Simulation summary

| crystal | symmetry | functional | enthalpy of formation [eV atom⁻¹] |
|---|---|---|---|
| Co1 O6 Rh3 | R3, no. 146 | r²SCAN+U | -1.04 |